First-principles data

In₂Al₂AsSb₃ (space group P1, #1) by GGA-PBEsol => volume 30.0 Å³ per atom